Calculated properties

crystal & symmetry & theory & stiffness coefficient c$_{11}$ [GPa] & stiffness coefficient c$_{12}$ [GPa] & stiffness coefficient c$_{13}$ [GPa] & stiffness coefficient c$_{22}$ [GPa] & stiffness coefficient c$_{23}$ [GPa] & stiffness coefficient c$_{33}$ [GPa] \\
\hline
C3 W2 Zr2 & C2/m, No. 12 & r2SCAN & 354 & 140 & 207 & 417 & 107 & 486 \\